Simulation summary

HISS run on thortveitite-type Sc2Ge2O7 in C2/m, Mn substituting for Ge, 1 in 6 finished: computed widest DOS gap near the Fermi level E_F = 3.830 eV, computed HOMO-LUMO energy gap ΔE_HL = 3.830 eV, total magnetic moment per cell = 3 μB, max. atomic spin moment m_s = 2.569 μB
PBEsol+DMFT run on Mn2Ca2O2SSe in P1, neutral missing Se atom (v_Se), 32-atom host supercell finished: largest long-lived d-shell local moment in the paramagnetic state = 4.823 μB, largest equal-time local magnetic moment of any d shell = 4.842 μB
HSE06 run on Rb4AuI2Cl in P2/m finished: computed widest DOS gap near the Fermi level E_F = 3.895 eV, computed HOMO-LUMO energy gap ΔE_HL = 3.895 eV
r2SCAN run on HfZrN in P3m1, (11-20) surface, 8.1 Å film finished: electron work function = 3.05 eV
HSE06 run on NiCo4 in Immm, (0 1 0) slab, 3.5 Å slab (remark: doubtful: the cells may be in different spin or electronic states, so their differences needn't come from the stated change) finished: density of states within about 0.2 eV of the Fermi energy = 0.250 states/eV per atom, degree of spin polarisation around E_F = -9.23 %, max. atomic spin moment m_s = 2.219 μB
r2SCAN run on Al3Cu2CoZrSc2 in Amm2, (0 1 0) slab, 5.7 Å slab finished: average distance from each atom to its closest neighbor = 2.476 angstrom, film thickness (nucleus to nucleus) = 4.270 angstrom, minimum atomic pair distance r_min = 2.418 angstrom
r2SCAN+D3(BJ) run on NaCl-type CdSe, Sb incorporated on the Se sublattice (Sb_Se), 1 in every 27 substituted (remark: doubtful) finished: substitutional energy = 2.29 eV
r2SCAN run on TaMoSiC3 in P3m1 finished: unit cell dimension a = 3.187 angstrom, lattice parameter c = 8.451 angstrom